| formula | symmetry | system | method | result |
|---|---|---|---|---|
| cubic NbRh3 intermetallic | Pm-3m, no. 221 | Pd replacing Rh (Pd_Rh), 8.33% Pd-doped | r2SCAN meta-GGA | cell length a 3.875 Å; average bond length at the dopant site (12 nearest neighbors) 2.754 Å; ΔV/V (per-atom volumes) 0.459 % |
| rhombohedral IGZO | R3m, no. 160 | Mg replacing Ga (Mg_Ga), site fraction 1/4 | r2SCAN meta-GGA | cell length a 3.316 Å; length of lattice vector c 25.75 Å; average bond length at the dopant site (5 nearest neighbors) 2.009 Å; ΔV/V (per-atom volumes) 0.270 % |
| cubic FeIr3 intermetallic | Pm-3m, no. 221 | Ni replacing Fe (Ni_Fe), site fraction 1/8 | r2SCAN meta-GGA | cell length a 3.807 Å; average bond length at the dopant site (12 nearest neighbors) 2.685 Å; ΔV/V (per-atom volumes) -0.342 % |
| tetragonal Zr4PtAg intermetallic | P4/mmm, no. 123 | Cu replacing Pt (Cu_Pt), site fraction 1/4 | r2SCAN meta-GGA | cell length a 3.305 Å; length of lattice vector c 11.31 Å; average bond length at the dopant site (8 nearest neighbors) 2.871 Å; ΔV/V (per-atom volumes) -0.423 % |
| tetragonal titanium vanadium germanide Ti2VGe2 | P4/mbm, no. 127 | - | r2SCAN meta-GGA | cell length a 6.564 Å; length of lattice vector c 3.546 Å; density 6.344 g/cc; mean distance to the closest neighbouring atom 2.524 Å; closest atom–atom distance 2.495 Å |
| monoclinic Y3Ag3Al8 intermetallic | C2/m, no. 12 | Zn replacing Al (Zn_Al) (5-fold site), site fraction 1/16 | r2SCAN meta-GGA | cell length a 13.43 Å; cell parameter along the b axis 9.719 Å; length of lattice vector c 4.364 Å; average bond length at the dopant site (5 nearest neighbors) 2.605 Å; ΔV/V (per-atom volumes) -0.514 % |
| tetragonal silver palladium copper boride AgPd23Cu8B4 | P4mm, no. 99 | - | r2SCAN meta-GGA | cell length a 7.917 Å; length of lattice vector c 7.951 Å |
| tetragonal yttrium iridium gallium silicide YIr2GaSi | P4/nmm, no. 129 | - | r2SCAN meta-GGA | cell length a 4.086 Å; length of lattice vector c 10.25 Å |
| CuSbSe | P213 | - | r2SCAN meta-GGA | cell length a 6.304 Å |
| rhombohedral MgPt2Zn2Ga2 intermetallic | R-3m, no. 166 | - | r2SCAN meta-GGA | cell length a 4.330 Å; length of lattice vector c 20.54 Å; density 10.23 g/cc; mean distance to the closest neighbouring atom 2.556 Å; closest atom–atom distance 2.506 Å |
| hexagonal Ti4GaGeN2 | P-6m2, no. 187 | - | r2SCAN meta-GGA | cell length a 3.008 Å; length of lattice vector c 13.08 Å; density 5.865 g/cc; mean distance to the closest neighbouring atom 2.246 Å; closest atom–atom distance 2.076 Å |
| cubic zirconium titanium hydride ZrTi2H4 | Fd-3m, no. 227 | W replacing Ti (W_Ti), site fraction 1/16 | r2SCAN meta-GGA | cell length a 8.119 Å; average bond length at the dopant site (6 nearest neighbors) 1.858 Å; ΔV/V (per-atom volumes) -0.249 % |
| rhombohedral tantalum titanium vanadium carbide Ta3Ti2V2C7 | R-3m, no. 166 | Ge replacing C (Ge_C) (next to 3 Ta and 3 Ti), 4.76% Ge-doped | r2SCAN meta-GGA | cell length a 3.105 Å; length of lattice vector c 52.95 Å; average bond length at the dopant site (6 nearest neighbors) 2.416 Å; ΔV/V (per-atom volumes) 2.804 % |
| CdHgSSe | Pm | Au substituting for Cd (site 1 of 2), 1 in 8 | r2SCAN meta-GGA | cell length a 6.962 Å; cell parameter along the b axis 4.262 Å; length of lattice vector c 7.324 Å; average bond length at the dopant site (4 nearest neighbors) 2.612 Å; ΔV/V (per-atom volumes) -0.929 % |
| tetragonal rubidium mercury oxide Rb2HgO2 | I4/mmm, no. 139 | F replacing O (F_O), site fraction 1/18 | r2SCAN meta-GGA | cell length a 4.121 Å; length of lattice vector c 14.41 Å; average distance from the dopant atom to the nearest neighboring atom 2.605 Å; ΔV/V (per-atom volumes) 0.440 % |
| monoclinic Sb4SSe3Te2 | Cm, no. 8 | - | r2SCAN+D3(BJ) | cell length a 7.080 Å; cell parameter along the b axis 4.088 Å; length of lattice vector c 19.66 Å |
| tetragonal Pt2Co2SiGe | P4mm, no. 99 | Ni replacing Co (Ni_Co), 12.5% Ni-doped | r2SCAN meta-GGA | cell length a 3.592 Å; length of lattice vector c 6.111 Å; average bond length at the dopant site (12 nearest neighbors) 2.579 Å; ΔV/V (per-atom volumes) -0.195 % |
| BaMg2Au | R3m | - | r2SCAN meta-GGA | cell length a 4.807 Å; length of lattice vector c 18.22 Å |
| monoclinic Ge5Si | P21/m, no. 11 | - | HSE06 hybrid DFT | cell length a 6.901 Å; cell parameter along the b axis 3.991 Å; length of lattice vector c 9.763 Å; density 4.831 g/cc; mean distance to the closest neighbouring atom 2.422 Å; angle between the a and c axes of the conventional cell 90.06 ° |
| Y8GaP3Se4 | R-3m | Te substituting for Se (site 2 of 2), 1 in 8 | r2SCAN meta-GGA | cell length a 8.146 Å; length of lattice vector c 20.24 Å; average bond length at the dopant site (6 nearest neighbors) 3.050 Å; ΔV/V (per-atom volumes) 1.385 % |
| monoclinic BiIn2SbTe6 | Cm, no. 8 | - | r2SCAN+D3(BJ) | cell length a 7.448 Å; cell parameter along the b axis 4.296 Å; length of lattice vector c 20.55 Å |
| Sn4GeS4Se | Cm | In substituting for Sn (site 1 of 4), 1 in 12 | DFT (PBEsol) | cell length a 6.966 Å; cell parameter along the b axis 4.058 Å; length of lattice vector c 16.56 Å; average bond length at the dopant site (6 nearest neighbors) 2.896 Å; ΔV/V (per-atom volumes) -0.846 % |
| monoclinic CoNi2Cu5 intermetallic | Pm, no. 6 | - | r2SCAN meta-GGA | cell length a 4.340 Å; cell parameter along the b axis 2.487 Å; length of lattice vector c 8.361 Å |
| TiTa2Si2 | P4/mbm | Ge substituting for Si, 1 in 12 | r2SCAN meta-GGA | cell length a 6.636 Å; length of lattice vector c 3.500 Å; average bond length at the dopant site (9 nearest neighbors) 2.629 Å; ΔV/V (per-atom volumes) 0.478 % |